orthorhombic SrBi4Ti4O15, (010)-oriented surface by r2SCAN (remark: perhaps lowered by a distortion) → specific surface energy 1.0 J/m^2